Computed values

Task: estimate the harmonic transition-state theory on r2SCAN+rVV10//rev-vdW-DF2 result for the loss of one I atom from adsorbed MoI₃ to the Mo(110) surface, leaving MoI₂* and I* (remark: the same calculation in rev-vdW-DF2 missed its lab check on barriers; a bond is so stretched that an adsorbate may be little more than its pieces; the barrier may be too low, as DFT didn't follow the whole path).
Answer: decadic logarithm of the forward rate coefficient in s⁻¹ at 200 °C 10.8, decadic logarithm of the forward rate coefficient in s⁻¹ at 300 °C 11.1, decadic logarithm of the forward rate coefficient in s⁻¹ at 400 °C 11.3 and log10 of the reverse rate constant in s⁻¹ at 300 °C, per site at unit coverages 8.2

Q: What does harmonic transition-state theory on optB88-vdW//rev-vdW-DF2 give for the conversion of AlCl* + H* to Al* + HCl* over the iridium (111) surface (remark: the same calculation in rev-vdW-DF2 missed its lab check on barriers; no saddle was found on the path)?
A: The log10 k_fwd (s⁻¹ per site, unit coverages) at 200 °C is -9.5, the log10 k_fwd (s⁻¹ per site, unit coverages) at 300 °C is -5.3, the log10 k_fwd (s⁻¹ per site, unit coverages) at 400 °C is -2.3 and the log10 of the reverse rate constant in s⁻¹ at 300 °C, per site at unit coverages is 13.1.

Task: estimate the harmonic transition-state theory on optB88-vdW//rev-vdW-DF2 result for the reaction RuCl2(CO)3* + B* → RuCl(CO)3* + BCl* on Ru(0001) (remark: the same calculation in rev-vdW-DF2 missed its lab check on barriers).
Answer: log10 k_fwd (s⁻¹ per site, unit coverages) at 200 °C 4.1, log10 k_fwd (s⁻¹ per site, unit coverages) at 300 °C 5.4, log10 k_fwd (s⁻¹ per site, unit coverages) at 400 °C 6.4 and log10 of the reverse rate constant in s⁻¹ at 300 °C, per site at unit coverages 1.6

Q: What does harmonic transition-state theory on r2SCAN+rVV10//rev-vdW-DF2 give for the loss of one H atom from adsorbed H₂O₂ to the Rh(111) surface, leaving OOH* and H* (remark: the same calculation in rev-vdW-DF2 missed its lab check on barriers; only an estimate, as no saddle converged; the slab's lower magnetic state isn't used; further bonds break past the saddle)?
A: The decadic logarithm of the forward rate coefficient in s⁻¹ at 200 °C is 9.2, the decadic logarithm of the forward rate coefficient in s⁻¹ at 300 °C is 9.7, the decadic logarithm of the forward rate coefficient in s⁻¹ at 400 °C is 10.0 and the base-10 logarithm of the reactive sticking coefficient at 300 °C is 0.0.